Calculations on a neutral vacancy on the Ga sublattice (V_Ga) in rhombohedral Mg2GaBiO6 (R3) (40-site supercell, all Δμ = 0 relative to the elemental phases) with rMS-RPBEl (remark: doubtful: it includes the strain energy of another functional's geometry) yield an energy of formation of 8.85 eV.

Calculations on the (100) surface plane of tetragonal Cu3InSe4 (I-42m) (film thickness 8.4 Å) with DFT-PBEsol yield a work function φ of 4.99 eV.